DFT results

[r2SCAN+rVV10 with HSE06 band edges] film of Sr4P2O(001) [I4/mmm] on PtS(001) [P4_2/mmc], coincidence cell 2: valence offset (film less substrate) = -0.691 eV, conduction offset (film less substrate) = -0.352 eV